DFT results

r2SCAN meta-GGA predicts that an N vacancy with added H near the interface of pseudomorphic Al0.25Ga0.75N on GaN(0001) (1.0 Å into the Al0.25Ga0.75N from interface 1, the Ga face, (0001), of GaN against Al0.25Ga0.75N) (remark: one site in one model; not checked against measurements) has a binding energy (positive if bound) relative to interstitial H 5.0 Å into the Al0.25Ga0.75N (Fermi level at the CBM of GaN) of 1.80 eV. HSE06 hybrid DFT gives an N vacancy with added H near the interface of Al2O3 on Al0.25Ga0.75N(0001) (1.5 Å into the Al0.25Ga0.75N from interface 1, the Ga face, (0001), of Al0.25Ga0.75N against Al2O3) (remark: one site in one model; the defect moves or rebonds away from this site; includes a wider rearrangement of the stack; not checked against measurements) an energy to release H into an interstitial site 5.0 Å into Al₀.₂₅Ga₀.₇₅N, Fermi level at the Al₀.₂₅Ga₀.₇₅N conduction-band minimum of 1.24 eV.